Relaxed structures from a DFT study of the Cd vacancy at the Te core of the 30° Shockley partial in CdTe (F-43m)

They can include metastable forms and reference structures, such as a clean host or a free molecule. Learned potentials proposed many of the starting structures, and made any amorphous part.

The defect in the dipole's cell (Cd287Te288, charge -2), relaxed in r2SCAN:
575
Lattice="24.8616 -22.7179 1.0841 23.4425 22.7179 -1.3517 0 0 18.5481" pbc="T T T"
Cd 33.179 11.867 -0.655
Cd 17.102 11.746 -0.566
Te 17.137 14.607 -0.558
Te 27.881 7.078 -0.463
Cd 22.436 7.936 -0.464
Cd 30.535 8.052 -0.532
Te 22.468 10.795 -0.498
Te 30.521 10.883 -0.548
Cd 25.136 11.769 -0.492
Te 25.178 14.616 -0.462
Cd 19.827 15.54 -0.476
Cd 27.849 15.596 -0.499
Cd 27.94 4.242 -0.37
Te 19.896 18.393 -0.39
Te 27.912 18.435 -0.41
Cd 22.587 19.359 -0.369
Cd 25.498 0.449 -0.159
Te 30.879 -0.511 -0.141
Cd 33.494 0.508 -0.132
Te 20.353 -4.265 0.139
Cd 31.103 -3.351 0.099
Cd 22.998 -3.304 0.059
Te 36.63 -4.215 0.2
Cd 36.61 -7.097 0.313
Te 17.777 -8.048 0.354
Cd 12.428 -7.103 0.644
Cd 39.342 -3.396 0.603
Cd 15.097 -3.278 0.704
Te 9.744 -8.03 0.756
Te 12.437 -4.286 0.777
Cd 7.144 -3.293 0.875
Te 39.602 -0.516 0.906
Te 47.604 -0.512 0.852
Cd 44.951 0.454 0.916
Te 7.277 -0.453 0.972
Cd 4.621 0.495 1.067
Cd 12.516 0.474 1.166
Te 4.868 3.326 1.315
Cd 7.576 4.264 1.321
Cd 39.954 4.369 1.323
Te 12.979 3.283 1.438
Te 7.65 7.11 1.419
Te 39.928 7.173 1.415
Cd 10.362 8.006 1.521
Te 15.109 -0.544 1.635
Cd 37.24 0.75 1.561
Te 37.253 3.51 1.633
Cd 15.799 4.042 1.612
Cd 34.529 8.114 1.631
Cd 13.078 11.784 1.625
Te 15.735 6.94 1.695
Te 34.524 10.928 1.655
Te 31.892 7.107 1.784
Cd 18.412 7.908 1.779
Te 18.438 10.777 1.754
Te 26.494 10.839 1.825
Cd 21.114 11.735 1.815
Cd 29.16 11.807 1.775
Te 21.16 14.589 1.841
Te 29.172 14.641 1.816
Te 21.222 3.226 1.863
Cd 23.864 4.194 1.934
Cd 31.93 4.282 1.863
Te 23.838 7.042 1.856
Cd 26.501 7.998 1.85
Cd 23.837 15.558 1.858
Te 23.906 18.404 1.944
Cd 26.585 19.39 1.915
Te 18.876 -0.542 2.038
Te 29.304 3.285 1.954
Te 26.872 -0.498 2.173
Te 34.876 -0.509 2.198
Cd 21.477 0.374 2.177
Cd 29.518 0.457 2.162
Cd 24.399 -18.455 2.441
Te 24.382 -4.265 2.381
Te 32.497 -4.267 2.433
Cd 27.046 -3.329 2.367
Te 21.718 -19.432 2.517
Te 24.472 -15.619 2.533
Cd 27.156 -14.662 2.492
Te 27.177 -11.822 2.525
Cd 29.864 -10.885 2.528
Te 29.851 -8.039 2.49
Cd 24.457 -7.092 2.491
Cd 32.54 -7.126 2.539
Cd 35.193 -3.379 2.484
Cd 19.158 -3.243 2.539
Cd 19.175 -14.628 2.629
Te 35.243 -11.851 2.602
Cd 21.825 -10.87 2.58
Te 37.954 -8.063 2.647
Te 21.788 -8.046 2.559
Te 19.145 -11.811 2.678
Cd 16.468 -7.266 2.738
Cd 40.655 -7.171 2.842
Te 16.565 -4.47 2.779
Cd 13.767 -10.884 2.869
Te 13.759 -8.072 2.944
Te 40.712 -4.305 2.921
Cd 43.423 -3.383 3.015
Cd 8.398 -7.107 3.085
Cd 11.099 -3.34 3.1
Te 8.42 -4.284 3.185
Te 43.605 -0.53 3.225
Cd 40.987 0.499 3.232
Te 11.042 -0.516 3.334
Te 3.287 -0.483 3.384
Cd 0.631 0.468 3.445
Cd 8.446 0.537 3.367
Te 41.186 3.308 3.627
Te 8.899 3.334 3.654
Cd 11.661 4.183 3.777
Cd 38.585 8.098 3.75
Te 11.687 7.041 3.851
Te 35.896 7.204 3.941
Te 14.411 10.792 3.949
Cd 35.856 4.405 3.967
Cd 14.405 7.915 4
Cd 33.172 11.85 3.985
Te 17.179 3.164 4.056
Te 19.794 7.006 4.116
Cd 30.53 8.043 4.105
Te 22.469 10.81 4.138
Te 30.513 10.873 4.089
Cd 17.096 11.729 4.065
Cd 25.141 11.771 4.145
Te 17.133 14.592 4.077
Cd 27.84 15.587 4.142
Te 33.283 3.313 4.19
Cd 19.845 4.145 4.158
Te 27.875 7.074 4.17
Cd 22.464 7.959 4.168
Te 25.169 14.614 4.175
Cd 19.822 15.532 4.159
Te 19.892 18.386 4.247
Te 27.888 18.423 4.228
Te 25.285 3.284 4.265
Cd 27.937 4.239 4.26
Cd 22.581 19.356 4.27
Te 15.051 -0.712 4.43
Cd 17.791 0.366 4.42
Te 22.9 -0.506 4.505
Te 30.876 -0.51 4.498
Cd 25.536 0.46 4.489
Cd 33.493 0.505 4.506
Cd 28.399 -18.445 4.725
Te 28.421 -4.267 4.698
Cd 23.074 -3.324 4.724
Cd 31.1 -3.349 4.735
Te 25.71 -19.415 4.757
Cd 20.427 -18.447 4.844
Te 28.486 -15.604 4.81
Cd 31.184 -14.671 4.829
Cd 25.83 -10.878 4.842
Te 25.806 -8.042 4.814
Cd 28.484 -7.108 4.801
Te 20.435 -4.311 4.839
Te 36.628 -4.22 4.838
Te 20.469 -15.617 4.943
Cd 23.149 -14.659 4.857
Te 23.151 -11.826 4.9
Te 31.211 -11.821 4.85
Cd 33.911 -10.91 4.924
Te 33.916 -8.045 4.867
Cd 20.462 -7.127 4.899
Cd 17.821 -10.931 5.037
Cd 36.606 -7.102 4.95
Cd 15.129 -3.537 5.01
Te 17.81 -8.12 5.071
Te 15.122 -11.807 5.176
Cd 39.34 -3.399 5.241
Cd 12.419 -7.127 5.279
Te 9.735 -8.049 5.391
Te 12.425 -4.314 5.382
Cd 7.12 -3.315 5.519
Te 39.604 -0.518 5.547
Te 47.6 -0.513 5.493
Cd 12.483 0.365 5.628
Cd 44.949 0.456 5.554
Te 7.183 -0.482 5.67
Cd 4.555 0.504 5.742
Te 4.864 3.329 5.958
Cd 7.584 4.258 5.994
Cd 39.953 4.364 5.964
Te 13.06 3.161 6.057
Te 7.653 7.104 6.067
Te 39.928 7.168 6.058
Cd 37.241 0.746 6.202
Cd 10.379 7.96 6.198
Te 37.252 3.506 6.274
Te 15.742 6.931 6.33
Cd 34.532 8.121 6.269
Te 34.533 10.934 6.293
Cd 13.075 11.773 6.253
Cd 15.812 4.038 6.362
Te 31.894 7.111 6.421
Cd 18.416 7.912 6.427
Te 18.437 10.778 6.391
Cd 29.168 11.816 6.413
Te 21.255 3.271 6.526
Cd 31.93 4.286 6.5
Te 23.851 7.055 6.493
Cd 26.516 8.008 6.489
Te 26.502 10.847 6.462
Cd 21.114 11.737 6.455
Te 21.157 14.591 6.479
Te 29.184 14.649 6.45
Cd 23.834 15.556 6.498
Te 29.302 3.289 6.588
Cd 23.919 4.211 6.578
Te 23.901 18.401 6.584
Cd 26.58 19.382 6.56
Te 26.883 -0.497 6.825
Te 34.873 -0.509 6.838
Cd 21.54 0.447 6.796
Cd 29.529 0.463 6.806
Te 18.899 -0.511 6.884
Cd 27.071 -3.328 7.018
Cd 24.392 -18.452 7.08
Cd 27.15 -14.659 7.13
Te 29.846 -8.036 7.127
Cd 24.467 -7.103 7.141
Te 24.409 -4.272 7.056
Te 32.494 -4.264 7.069
Cd 35.19 -3.378 7.12
Cd 19.053 -3.329 7.11
Te 21.711 -19.43 7.158
Te 24.465 -15.615 7.173
Te 35.249 -11.887 7.244
Te 27.17 -11.819 7.163
Cd 21.832 -10.874 7.234
Cd 29.856 -10.882 7.162
Te 21.798 -8.051 7.231
Cd 32.535 -7.121 7.17
Cd 19.18 -14.649 7.284
Te 37.954 -8.072 7.279
Te 19.159 -11.833 7.358
Cd 16.45 -7.139 7.367
Te 16.422 -4.334 7.377
Cd 13.774 -10.863 7.505
Cd 40.654 -7.176 7.476
Te 13.765 -8.05 7.584
Te 40.713 -4.309 7.557
Cd 8.41 -7.089 7.72
Cd 43.423 -3.385 7.652
Cd 11.112 -3.22 7.69
Te 8.454 -4.269 7.809
Te 43.608 -0.532 7.866
Cd 8.684 0.426 7.914
Cd 40.991 0.5 7.873
Te 11.298 -0.467 8.009
Te 3.258 -0.492 8.055
Cd 0.608 0.469 8.097
Te 8.943 3.276 8.282
Te 41.187 3.309 8.269
Cd 11.727 4.005 8.427
Cd 38.587 8.113 8.387
Te 11.718 6.923 8.49
Cd 35.855 4.413 8.604
Te 35.899 7.213 8.58
Cd 14.393 7.915 8.629
Te 14.408 10.791 8.579
Cd 33.181 11.866 8.62
Cd 30.538 8.052 8.744
Te 30.522 10.882 8.726
Cd 17.094 11.733 8.702
Te 17.133 14.596 8.713
Te 17.208 3.217 8.75
Te 33.283 3.318 8.828
Cd 19.873 4.178 8.838
Te 19.813 7.033 8.759
Te 27.883 7.08 8.81
Cd 22.486 7.978 8.809
Te 22.482 10.826 8.776
Cd 25.155 11.785 8.782
Te 25.184 14.628 8.811
Cd 19.822 15.536 8.798
Cd 27.856 15.601 8.776
Te 14.914 -0.601 8.886
Te 25.297 3.288 8.915
Cd 27.949 4.244 8.902
Te 19.895 18.389 8.886
Te 27.918 18.437 8.862
Cd 22.586 19.355 8.913
Te 22.877 -0.491 9.142
Te 30.877 -0.507 9.143
Cd 25.525 0.461 9.13
Cd 33.494 0.51 9.147
Cd 17.484 0.379 9.212
Te 25.705 -19.415 9.391
Cd 28.394 -18.445 9.361
Te 28.481 -15.604 9.445
Cd 28.488 -7.107 9.445
Te 28.428 -4.266 9.351
Cd 23.033 -3.317 9.356
Cd 31.107 -3.346 9.378
Cd 20.427 -18.444 9.491
Cd 23.15 -14.657 9.503
Cd 31.173 -14.659 9.459
Te 31.21 -11.812 9.481
Cd 25.834 -10.878 9.489
Cd 33.909 -10.896 9.54
Te 25.81 -8.042 9.467
Te 33.917 -8.036 9.495
Cd 20.445 -7.082 9.544
Te 20.374 -4.26 9.461
Te 36.629 -4.218 9.471
Te 20.471 -15.615 9.604
Te 23.154 -11.824 9.555
Cd 36.609 -7.1 9.58
Cd 17.81 -10.869 9.675
Te 17.782 -8.052 9.699
Cd 15.076 -3.256 9.698
Te 15.124 -11.79 9.814
Cd 12.425 -7.069 9.911
Cd 39.341 -3.398 9.875
Te 9.749 -8.033 10.025
Te 12.415 -4.266 9.996
Cd 7.152 -3.288 10.139
Te 7.271 -0.454 10.249
Te 39.601 -0.517 10.181
Te 47.604 -0.516 10.151
Cd 44.952 0.449 10.199
Cd 4.627 0.496 10.356
Te 4.881 3.329 10.582
Cd 7.597 4.262 10.576
Cd 39.956 4.38 10.601
Te 7.656 7.11 10.684
Te 39.93 7.186 10.696
Cd 37.244 0.759 10.839
Te 13.139 3.184 10.805
Cd 10.376 7.985 10.756
Te 37.255 3.518 10.911
Cd 34.534 8.131 10.907
Te 34.534 10.946 10.931
Cd 13.078 11.784 10.882
Cd 15.818 4.156 11.043
Te 15.769 7.023 10.97
Te 18.453 10.817 11.029
Cd 31.931 4.29 11.14
Te 23.86 7.067 11.136
Te 31.898 7.116 11.061
Cd 18.453 7.958 11.075
Cd 26.526 8.018 11.129
Te 26.512 10.858 11.1
Cd 21.133 11.76 11.093
Cd 29.178 11.827 11.05
Te 21.172 14.612 11.116
Te 29.196 14.661 11.087
Cd 23.852 15.571 11.135
Cd 13.612 0.326 11.157
Te 21.265 3.29 11.187
Te 29.303 3.292 11.232
Cd 23.928 4.224 11.228
Te 23.928 18.415 11.222
Cd 26.61 19.396 11.194
Cd 21.523 0.463 11.448
Cd 29.512 0.463 11.445
Te 18.878 -0.474 11.537
Te 26.862 -0.491 11.471
Te 34.881 -0.505 11.474
Cd 24.397 -18.457 11.72
Te 24.378 -4.258 11.689
Te 32.502 -4.262 11.708
Cd 27.047 -3.323 11.655
Te 21.719 -19.438 11.795
Te 24.474 -15.622 11.81
Cd 27.157 -14.663 11.771
Te 27.181 -11.823 11.801
Cd 29.865 -10.883 11.8
Te 29.856 -8.037 11.764
Cd 24.452 -7.089 11.781
Cd 32.543 -7.119 11.805
Cd 35.198 -3.375 11.757
Cd 19.032 -3.287 11.781
Cd 19.171 -14.597 11.925
Te 35.249 -11.868 11.857
Cd 21.819 -10.845 11.872
Te 37.955 -8.063 11.913
Te 21.775 -8.019 11.874
Te 19.138 -11.776 12.005
Cd 16.438 -7.076 12.013
Te 16.384 -4.264 12.001
Cd 13.773 -10.844 12.14
Cd 40.656 -7.172 12.113
Te 13.764 -8.03 12.21
Te 40.712 -4.306 12.193
Cd 8.422 -7.074 12.348
Cd 43.423 -3.385 12.29
Cd 11.138 -3.254 12.337
Te 8.464 -4.25 12.444
Te 43.6 -0.532 12.504
Cd 8.599 0.548 12.547
Cd 40.985 0.503 12.506
Te 11.222 -0.442 12.568
Te 3.324 -0.479 12.688
Cd 0.662 0.464 12.734
Te 41.187 3.311 12.902
Te 8.951 3.358 12.902
Cd 11.718 4.211 13.03
Cd 38.592 8.134 13.025
Te 11.7 7.071 13.102
Cd 35.858 4.425 13.241
Te 35.905 7.225 13.216
Te 14.415 10.836 13.219
Cd 14.406 7.968 13.271
Cd 17.107 11.75 13.347
Cd 33.182 11.876 13.259
Te 17.208 3.262 13.398
Te 19.819 7.055 13.405
Cd 30.537 8.057 13.383
Te 22.491 10.838 13.414
Te 30.525 10.888 13.366
Cd 25.163 11.795 13.42
Te 17.14 14.612 13.352
Te 25.196 14.638 13.45
Cd 19.83 15.543 13.436
Cd 27.869 15.613 13.413
Te 33.289 3.323 13.464
Cd 19.872 4.199 13.506
Cd 27.942 4.245 13.545
Te 27.883 7.082 13.451
Cd 22.492 7.989 13.453
Te 19.901 18.395 13.522
Te 27.941 18.45 13.503
Cd 22.592 19.359 13.544
Te 25.29 3.292 13.566
Te 14.987 -0.47 13.675
Te 22.838 -0.478 13.8
Te 30.881 -0.506 13.772
Cd 25.489 0.462 13.778
Cd 33.496 0.514 13.779
Te 25.721 -19.417 14.027
Cd 28.411 -18.45 13.989
Te 28.427 -4.266 13.976
Cd 23.002 -3.302 13.995
Cd 31.105 -3.346 14.011
Cd 17.66 0.455 13.96
Cd 20.429 -18.446 14.119
Te 28.494 -15.608 14.082
Cd 23.155 -14.657 14.133
Cd 31.189 -14.668 14.091
Te 31.217 -11.818 14.118
Cd 25.839 -10.877 14.119
Te 25.815 -8.042 14.091
Te 33.921 -8.037 14.13
Cd 28.491 -7.106 14.077
Te 20.336 -4.224 14.128
Te 36.632 -4.217 14.11
Te 20.476 -15.616 14.218
Te 23.161 -11.825 14.172
Cd 33.915 -10.899 14.168
Cd 36.612 -7.1 14.219
Cd 20.419 -7.045 14.19
Cd 17.791 -10.782 14.325
Cd 15.048 -3.212 14.316
Te 15.126 -11.767 14.45
Te 17.737 -7.957 14.377
Cd 12.43 -7.085 14.543
Cd 39.343 -3.396 14.513
Te 12.424 -4.268 14.64
Te 9.748 -8.02 14.663
Cd 7.177 -3.276 14.778
Te 39.6 -0.515 14.817
Te 47.607 -0.512 14.768
Cd 44.954 0.455 14.827
Te 7.352 -0.439 14.925
Cd 12.645 0.503 14.927
Cd 4.686 0.488 15.011
Te 4.883 3.326 15.221
Cd 7.59 4.265 15.218
Cd 39.955 4.374 15.235
Te 7.658 7.113 15.33
Te 39.929 7.18 15.326
Te 13.055 3.301 15.368
Cd 10.365 8.023 15.416
Cd 37.24 0.755 15.472
Te 37.254 3.514 15.545
Cd 34.539 8.143 15.543
Cd 13.081 11.794 15.532
Te 15.741 7.012 15.6
Te 34.546 10.959 15.567
Te 31.903 7.122 15.696
Cd 18.428 7.937 15.725
Te 18.448 10.802 15.671
Te 26.509 10.856 15.739
Cd 21.126 11.75 15.733
Cd 29.175 11.83 15.688
Te 29.2 14.666 15.727
Te 21.24 3.272 15.837
Cd 15.848 4.136 15.752
Cd 31.935 4.295 15.775
Te 23.852 7.059 15.777
Cd 26.515 8.016 15.768
Te 21.169 14.603 15.754
Cd 23.847 15.565 15.771
Cd 26.6 19.389 15.825
Te 29.308 3.293 15.868
Cd 23.891 4.212 15.875
Te 23.919 18.409 15.856
Te 26.877 -0.495 16.089
Te 34.877 -0.507 16.109
Cd 21.354 0.408 16.077
Cd 29.522 0.465 16.075
Te 24.383 -4.263 16.304
Te 32.5 -4.265 16.342
Cd 27.047 -3.327 16.282
Te 21.721 -19.432 16.427
Cd 24.403 -18.456 16.35
Te 24.476 -15.62 16.442
Cd 27.16 -14.662 16.401
Te 27.182 -11.823 16.435
Cd 29.867 -10.884 16.434
Te 29.856 -8.038 16.399
Cd 24.459 -7.089 16.404
Cd 32.544 -7.123 16.441
Cd 35.195 -3.377 16.394
Cd 19.009 -3.101 16.413
Te 18.71 -0.338 16.413
Cd 19.176 -14.624 16.541
Te 35.246 -11.837 16.504
Cd 21.833 -10.859 16.494
Te 21.79 -8.037 16.477
Te 19.155 -11.805 16.591
Te 37.957 -8.053 16.556
Cd 16.395 -6.886 16.69
Te 16.309 -4.056 16.743
Cd 13.787 -10.822 16.78
Cd 40.659 -7.165 16.752
Te 40.715 -4.3 16.831
Te 13.774 -8.002 16.855
Cd 43.426 -3.38 16.925
Cd 8.426 -7.066 16.993
Cd 11.176 -3.306 17.003
Te 8.481 -4.236 17.095
Te 43.605 -0.528 17.135
Cd 40.988 0.502 17.141
Te 3.297 -0.485 17.294
Te 11.394 -0.476 17.266
Cd 8.726 0.499 17.252
Cd 0.64 0.47 17.357
Te 8.924 3.329 17.547
Te 41.188 3.311 17.536
Cd 11.654 4.224 17.647
Te 11.695 7.08 17.745
Cd 38.587 8.114 17.657
Te 35.9 7.214 17.85
Cd 35.856 4.414 17.876
Cd 14.415 7.95 17.92
Te 14.413 10.823 17.863
Te 17.085 2.944 17.965
Te 19.776 6.953 18.034
Te 33.286 3.317 18.1
Cd 19.652 4.059 18.094
Te 25.293 3.283 18.193
Te 22.861 -0.489 18.383
Cd 28.408 -18.447 18.626
Te 28.424 -4.268 18.609
Te 25.717 -19.414 18.664
Te 28.489 -15.606 18.718
Cd 31.182 -14.661 18.731
Te 25.811 -8.042 18.723
Cd 28.489 -7.109 18.712
Cd 20.43 -18.446 18.754
Cd 23.155 -14.661 18.766
Te 23.16 -11.829 18.807
Te 31.214 -11.814 18.758
Cd 25.838 -10.877 18.754
Cd 33.91 -10.891 18.822
Te 33.918 -8.031 18.774
Cd 20.444 -7.07 18.795
Te 20.474 -15.617 18.85
Cd 17.806 -10.865 18.907
Te 15.124 -11.789 19.08
